| Formula | Space group | Functional | Remark | E$_{mix}$ (ref. V$_2$O$_5$ and Nb$_2$O$_5$, both P21/m) [meV atom⁻¹] |
|---|---|---|---|---|
| NbVO5 | P21/m | HSE06+D3(BJ) | doubtful: it includes the strain energy of another functional's geometry | 39.44 |